Simulation summary

With r²SCAN, we obtain for Pb₃SnSSe₃ (Amm2) a cell length a of 4.297 Å, a b-axis lattice constant of 12.18 Å and a unit-cell parameter c of 8.738 Å.
Calculations on a (010) slab of Ni₃Sb₂As₂ (P2₁/c) (6.4 Å slab) with r²SCAN yield an electronic density of states near the Fermi level (within about 0.2 eV) of 0.938 states/eV per atom.
With HSE, we obtain for a (100) slab of Ti₅Sn (Cmmm) (8.0 Å slab) (remark: doubtful: it includes the strain energy of another functional's geometry) a surface energy per unit area of 1.83 J m-2.
With TASK, we obtain for Ga substituting for Mg in layered hexagonal MgMoN₂ (substituted fraction x = 1/8) a calculated maximum bandgap in the neighbourhood of the Fermi energy of 0.338 eV and a calculated energy separation between the highest filled and lowest empty states of 0.000 eV.
With GGA-PBEsol, we obtain for BaMg₃Ga₂ (C2/m) (remark: without LO-TO splitting) a highest Γ-point phonon frequency of 271 1/cm.
With r²SCAN, we obtain for a (110) slab of Cs₂NaTiF₆ (Fm3̄m) (6.2 Å slab) an ionization potential (IP) of 2.54 eV.
With r²SCAN, we obtain for a (100) slab of MoRu₄Al₃ (I4/mmm) (4.2 Å slab) an average nearest-neighbor distance ⟨dNN⟩ of 2.511 Å, a z_max − z_min of the slab's atomic positions of 2.530 Å and a shortest interatomic distance of 2.437 Å.
With PET-OMAD-S (machine-learned potential), we obtain for YTaAl (P4/nmm) an E_f of -0.21 eV/atom.
With GAM, we obtain for a (112̄0) slab of Hf₂Ni₄ZnAl (P3̄m1) (10.1 Å slab) a WF of 4.20 eV.
With GGA-PBEsol, we obtain for a (110) slab of L21 TaCo₂Al (8.3 Å slab) a calculated band-gap energy of 0.00 eV.
With r²SCAN, we obtain for CaPt3Si (I4mm) a cell length a of 4.051 Å and a unit-cell parameter c of 10.84 Å.
With HSE, we obtain for Pt substituting for Fe in YFe₂SiP (I4mm) (substituted fraction x = 1/10) an electronic density of states near the Fermi level (within about 0.4 eV) of 0.303 states/eV per atom.
With GGA-PBEsol, we obtain for a neutral Ge-on-Si antisite (site 3 of 8) in GeSi₈C (Cm) (supercell size: 60 atoms, reference: pure elements) an energy of formation of 0.07 eV.
Calculations on the (010) surface of Au2GaTe3 (Cc) (19.7 Å film) with r2SCAN+SOC yield a WF of 5.09 eV.
Calculations on Ti₂NbGe₂ (P4/mbm) with r²SCAN yield a cell length a of 6.817 Å, a unit-cell parameter c of 3.476 Å, a theoretical density of 6.864 g cm⁻³, an average nearest-neighbor distance ⟨dNN⟩ of 2.576 Å and a shortest interatomic distance of 2.521 Å.
Calculations on a (100) slab of Sc₅Al₃ (I4/mmm) (10.9 Å slab) with HSE yield a WF of 3.53 eV.